Compound; Symmetry; Functional; Result
Fr4NpF10; I4/m; r²SCAN; "abs(m_spin) on Np (SOC) 0.90 μ_B; net spin magnetic moment including spin–orbit interaction 0.94 μB per formula unit"
PaGaMnO5; C2/c; r²SCAN+U; abs(m_spin) on Mn (SOC) 3.94 μ_B
CoTlRbBr4; P21/m; r²SCAN+U+rVV10; abs(m_spin) on Co (SOC) 2.58 μ_B
IrBaO5; P-1; r²SCAN; abs(m_spin) on Ir (SOC) 0.18 μ_B
CrSbS3; Pnma; r²SCAN+rVV10; "abs(m_spin) on Cr (SOC) 2.74 μ_B; net spin magnetic moment including spin–orbit interaction 3.00 μB per formula unit"
Pu4LaS5; C2/m; r²SCAN; abs(m_spin) on Pu (SOC) 4.76 μ_B
Cs3Am2Cl8; P-1; r²SCAN+rVV10; "abs(m_spin) on Am (SOC) 5.96 μ_B; net spin magnetic moment including spin–orbit interaction 12.70 μB per formula unit"
Ir5Ni; Amm2; r²SCAN; abs(m_spin) on Ni (SOC) 0.69 μ_B
ZrPuSr2N4; P2/m; r²SCAN; "abs(m_spin) on Pu (SOC) 3.46 μ_B; net spin magnetic moment including spin–orbit interaction 3.84 μB per formula unit"
Cs3Ag2PuCl8; C2/m; r²SCAN+rVV10; "abs(m_spin) on Pu (SOC) 4.52 μ_B; net spin magnetic moment including spin–orbit interaction 4.85 μB per formula unit"
GaTi2Hf; Cmcm; r²SCAN; abs(m_spin) on Ti (SOC) 0.58 μ_B
VTaMnO6; P-31c; r²SCAN+U; abs(m_spin) on Mn (SOC) 4.20 μ_B